Crystal, Space group, Functional, G [GPa], Modulus of elasticity in tension [GPa]
NiPdPtGe, #69, r²SCAN, 62.1, 169
La2H2Se, #164, r²SCAN, 36, 92